Computed values

HfSiC2 (P3m1), +2% uniaxial strain along [1-100] by DFT (PBEsol) -> mean electron mass 0.33 m_e
cuprite (Cu2O), +1% biaxial strain in (001), no Poisson relaxation by MS2 -> mean electron mass 0.98 m_e; vs experiment: unstrained Cu2O (cuprite, Pn-3m): electron mass = 0.99 m_e (polaron mass, before polaron correction)
NaInO2 (R-3m), under uniaxial strain of +1% in the [0001] direction, other dimensions fixed by DFT-LDA -> mean electron mass 0.28 m_e
CuAu-ordered GaAlN2 by DFT-LDA -> mean electron mass 0.28 m_e
Li3AgCl4 (Pm-3m) by DFT (PBE) -> mean electron mass 0.34 m_e
delafossite CuGaO2 (R-3m), under uniaxial strain of +3.6% in the [0001] direction, other dimensions fixed by DFT (PBEsol) -> mean electron mass 0.42 m_e
GaAlSb2 (P-4m2) by DFT-LDA (remark: doubtful) -> mean electron mass 0.11 m_e
CdTe, at p = 4 GPa by DFT (PBEsol) -> mean electron mass 0.07 m_e; vs experiment: CdTe (zincblende, F-43m) at ambient pressure: electron mass = 0.11 m_e (300 K)
B3 BeTe by DFT (PBE) -> mean electron mass 0.35 m_e
In2AlP2Sb (I-4m2) by DFT (PBEsol) -> mean electron mass 0.06 m_e
zinc-blende SiC, +1% axial strain in the [001] direction by DFT (PBE) -> mean electron mass 0.30 m_e; vs experiment: unstrained SiC (zincblende, F-43m): electron mass = 0.31 m_e
α-cristobalite SiO2 (P41212) by DFT (PBE) -> mean electron mass 0.53 m_e; vs experiment: SiO2 (amorphous): electron mass = 0.5 m_e (film, tunnelling effective mass, thermally grown thin oxide, Fowler-Nordheim tunnelling)
β-H2CdO2 by r2SCAN+D3(BJ) -> mean electron mass 0.34 m_e
MgZnO2 (P4/mmm) by DFT (r2SCAN) -> mean electron mass 0.26 m_e
In2AlN3 (Imm2), with the lattice vectors of Ga2AlN3 by r2SCAN+D4 -> mean electron mass 0.21 m_e
BAlN2 (P3m1) by GLLB-SC -> mean electron mass 0.49 m_e
InAl2SbAs2 (I-4m2) by DFT-LDA -> mean electron mass 0.07 m_e
cubic SrF2 (Fm-3m) by DFT (PBEsol) -> mean electron mass 0.51 m_e
GaP by DFT-LDA -> mean electron mass 0.31 m_e; vs experiment: electron mass = 0.35 m_e (zincblende, X minimum)
cristobalite-type BAsO4 (I-4), at p = 5 GPa by DFT-LDA -> mean electron mass 0.62 m_e
half-Heusler ZrCoAs by DFT-LDA -> mean electron mass 2.26 m_e
Sc2InN3 (I4/mmm), +1.5% biaxial strain in the (001) plane, other dimensions held by DFT (PBEsol) -> mean electron mass 0.30 m_e
rock-salt PbSe (Fm-3m) by DFT (PBE) -> mean electron mass 0.12 m_e; vs experiment: electron mass = 0.3 m_e (average weighted mass)
α-NaCoO2, ε_biax = -0.5% in the (0001) plane by LDA (VWN) -> mean electron mass 1.07 m_e